DFT results

We ran hybrid DFT (HSE06) on indium(III) selenide in No. 11 and found that its calculated smallest direct gap is 1.68 eV. When In2Se3 (phase not stated) is measured, the smallest direct gap is 1.42 eV (direct). We ran hybrid DFT (HSE06) on Ra2BaI3F3 in No. 67 and found that its calculated smallest direct gap is 5.19 eV. When thallium antimony telluride in No. 166 is calculated with DFT (r2SCAN), the calculated smallest direct gap is 0.32 eV. When Sr2UN3Cl in No. 187 is calculated with hybrid DFT (HSE06), the calculated smallest direct gap is 2.06 eV. When Cs2HgS in No. 160 is calculated with hybrid DFT (HSE06), the calculated smallest direct gap is 2.42 eV. We ran hybrid DFT (HSE06) on pyrite-type CdSe2 and found that its calculated smallest direct gap is 1.72 eV. We ran hybrid DFT (HSE06) on Bi4SiO4(CO3)4 in No. 122 and found that its calculated smallest direct gap is 5.50 eV, its density is 4.42 g/cm3 and its energy above the convex hull of competing phases is 69 meV per atom. When Ga2BAs2O8(AsO4) in C2 is calculated with hybrid DFT (HSE06), the calculated smallest direct gap is 5.63 eV, the density is 4.09 g/cm3 and the energy above the convex hull of competing phases is 26 meV per atom.